Computed values

- Si0.5Ge0.5(100), with OH on each dimer's Si and H on its Ge, on alternate sides of the row, F atom (in F6Mo; bonded to Mo; accepting an H bond from O; one of 5 alike) of reacted MoF6 (split into F5Mo (on Ge) and F (on Si)), coverage 0.82 per nm²: r2SCAN ΔSCF on r2SCAN+rVV10 geometries (remark: not checked against measurements; one random arrangement of the alloy; other products may be lower) F 1s BE shift, initial-state part (reference: F bonded to Mo in gas-phase MoF₆) -1.77 eV